Computed values

clean Ru(0001) surface, reaction [C2H5S2]* + Ru(tmm)(CO)3 → [C2H5S2]Ru(tmm)(CO)2* + CO (Ru(tmm)(CO)3 = tricarbonyl(trimethylenemethane)ruthenium) at a full inhibitor layer of 1,2-ethanedithiol (bound by ethanedithiol → C2H5S2* + ½ H2; 3.2 per nm²), 1.57 nm² cell | optB88-vdW//r2SCAN+rVV10 (remark: not checked against measurements) | net reaction energy with reactants and products at infinite separation 0.52 eV